Simulation summary

crystal & symmetry & functional & result \\
\hline
ScH2Br & R-3m & r2SCAN+rVV10 & mean Bader basin volume (Sc) 9.7 Å³; mean Bader basin volume (H) 6.8 Å³; mean Bader basin volume (Br) 29.2 Å³ \\
MoRh2Al8 & Immm & DFT (r2SCAN) & calculated band gap 0.00 eV \\
GdPd2Ge & Pnma & DFT (r2SCAN) & electrons per atom (filled shells, Ge 4s) 1.3; band centre from the Fermi level (filled shells, Ge 4s) -9.36 eV; electrons per atom (filled shells, Ge 4p) 3.0; band centre from the Fermi level (filled shells, Ge 4p) -3.44 eV \\
TaCaF$_{7}$ & P2$_{1}$/m & DFT (r2SCAN) & gap slope with pressure -1.6 meV/GPa; calculated gap slope with log volume 0.11 eV; calculated least direct gap slope with log volume -0.32 eV; hydrostatic bulk modulus 64.7 GPa \\
C5H4CdN2O5 & P21/c & r2SCAN+rVV10 & mean Bader basin volume (Cd) 15.2 Å³; mean Bader basin volume (C) 6.7 Å³; mean Bader basin volume (O) 15.1 Å³; mean Bader basin volume (N) 12.5 Å³; mean Bader basin volume (H) 2.4 Å³ \\
RhBeRbSe$_{3}$ & Cmcm & DFT (r2SCAN) & energy of formation -0.85 eV per atom \\
Cu$_{2}$O$_{3}$ & R-3c & DFT (r2SCAN) & mean spins with what they induce (Cu) 1.44 μB \\
Pt$_{2}$LaBaAs$_{2}$ & P-3m1 & DFT (r2SCAN) & electrons per atom (filled shells, Pt 5d) 9.1; band centre from the Fermi level (filled shells, Pt 5d) -3.05 eV; electrons per atom (filled shells, As 4s) 1.6; band centre from the Fermi level (filled shells, As 4s) -11.06 eV; electrons per atom (filled shells, As 4p) 4.0; band centre from the Fermi level (filled shells, As 4p) -3.05 eV \\
PdMn$_{2}$Cl$_{8}$ & C2/m & r2SCAN+U+rVV10 & electrons per atom (filled shells, Mn 3d) 5.1; band centre from the valence band top (filled shells, Mn 3d) -3.68 eV; electrons per atom (filled shells, Pd 4d) 8.7; band centre from the valence band top (filled shells, Pd 4d) -1.54 eV; electrons per atom (filled shells, Cl 3p) 5.4; band centre from the valence band top (filled shells, Cl 3p) -2.33 eV \\
Al$_{2}$Cs$_{3}$H$_{9}$ & P6$_{3}$/mmc & r2SCAN shifted to the HSE06 gap & refractive index at long wavelengths 1.72; electronic permittivity 2.97; refractive index at 589 nm 1.76; birefringence at long wavelengths 0.029; birefringence at 589 nm 0.032; Abbe number 28 \\
NH$_{4}$La(C$_{2}$O$_{4}$)$_{2}$ & P2$_{1}$/c & r2SCAN+rVV10 shifted to the HSE06 gap & onset of direct absorption at 1 per μm 5.14 eV; calculated onset above band gap 0.27 eV; onset of direct absorption at 10 per μm 6.10 eV; direct absorption at 589 nm 0.00 per μm; efficiency of an ideal solar cell 0.5 μm thick by direct absorption 0.0 % \\
MnSi & P2$_{1}$/c & DFT (r2SCAN) & elastic constant (C44) 91.2 GPa; elastic constant (C55) 84.0 GPa; elastic constant (C66) 75.7 GPa; elastic constant (C15) -21.1 GPa; elastic constant (C25) -1.0 GPa; elastic constant (C35) 19.1 GPa \\